| formula | functional | remark | jump rate per path along the easiest diffusion direction at 25 °C [s⁻¹] | jump rate per path along the easiest diffusion direction at 100 °C [s⁻¹] | jump rate per path along the easiest diffusion direction at 250 °C [s⁻¹] | jump rate per path along the easiest diffusion direction at 400 °C [s⁻¹] |
|---|---|---|---|---|---|---|
| Cu self-adatom on Cu(100) with 25 at.% Zn in the outermost layer | transition-state theory on r2SCAN+rVV10 | not checked against measurements; the added element's arrangement is assumed | 220 | 25000 | 5.4e+06 | 1.1e+08 |
| single Co adatom on one layer of pseudomorphic Cu on Ru(0001) | transition-state theory on PBEsol with r2SCAN+rVV10's prefactor | not checked against measurements; the added element's arrangement is assumed; only a scale, as the barrier is under 3 kT | 2e+11 | 3.3e+11 | 5.9e+11 | 8.1e+11 |
| single Pd adatom on the W(211) surface | transition-state theory on RPBE with PBEsol's prefactor | the same calculation in r2SCAN+rVV10 missed its lab check on barriers | 3.1e+07 | 2.7e+08 | 3.1e+09 | 1.2e+10 |
| single Mo adatom on Ta(110) with Zr in a quarter of its top layer | transition-state theory on RPBE with r2SCAN+rVV10's prefactor | not checked against measurements; the added element's arrangement is assumed | 9.1e-11 | 3.4e-06 | 0.56 | 440 |
| a single Mo adatom on Mo(110) with Ti in a quarter of its top layer | transition-state theory on PBEsol with r2SCAN+rVV10's prefactor | not checked against measurements; the added element's arrangement is assumed | 1.6e-07 | 0.0011 | 28 | 7800 |